Calculated properties

HCl-modified GaN(0001) (7.6 HCl adsorbed per nm², top Ga initially 75% OH-capped and 25% H$_2$O-capped) (1.05 nm² slab cell) was studied in RPBE//r2SCAN+rVV10 (remark: a rebuilt layer, which a real surface needn't reach; the polar slab has an unscreened field; the starting surface has a lower form), where its shift of the vacuum level from the unmodified surface (against the potential deep in the slab) equals 1.28 eV.